Simulation summary

formula & case & method & remark & transition level above valence band of amorphous InGaZn4O7 (+2/0) [eV] \\
\hline
V_O near the a-Al$_{2}$O$_{3}$/a-InGaZn$_{4}$O$_{7}$ interface & at a depth of 3.0 Å in amorphous Al$_{2}$O$_{3}$ from interface 1, 3-fold coordinated by Al & r²SCAN & one site in one model; one charge is only metastable; the defect moves or rebonds away from this site; not converged with the cell's size; a lower structure may be missing; the same calculation in HSE06 missed its lab check & 2.83 \\